| crystal | symmetry | theory | energy of formation [eV/atom] |
|---|---|---|---|
| Nb3V2Ru3 | Amm2, #38 | PET-OMat-S (machine-learned potential) | -0.21 |